First-principles data

K$_{5}$HBr$_{4}$ [I4/mmm, no. 139] / HSE / calculated band gap: 4.3 eV
TiNb$_{3}$(PO$_{4}$)$_{6}$ [P1, no. 1] / HSE / calculated band gap: 1.2 eV
Ag$_{2}$PbNpI$_{8}$ [P$\bar{1}$, no. 2] / r²SCAN+U / calculated band gap: 0.8 eV
Fr2HgSe2 [Pbam] / r²SCAN+rVV10 / calculated band gap: 2.1 eV